Q: What does PBEsol give for tetragonal ordered GaP0.4As0.2Sb0.4 (I-4m2)?
A: The lowest optical phonon at the zone centre (negative if imaginary) is 43.28 cm⁻¹.

Q: What does PET-OMAD-S (machine-learned potential) give for SrCa4CdS6 (C2/m)?
A: The formation energy is -1.92 eV/atom.

Q: What does SevenNet-0 (machine-learned potential) give for monoclinic In4AlGaN6 (Pm)?
A: The bulk modulus is 135 GPa.

Task: estimate the PBEsol result for tetragonal ordered CdS0.25Se0.5Te0.25 (P-4m2).
Answer: lowest optical phonon at the zone centre (negative if imaginary) 31.30 cm⁻¹, mean lattice thermal conductivity at 300 K 4.126 W/(m K), lattice thermal conductivity across the c axis at 300 K 4.449 W/(m K), lattice thermal conductivity along the c axis at 300 K 3.478 W/(m K) and mean lattice thermal conductivity at 300 K with a single isotope of each element 4.182 W/(m K)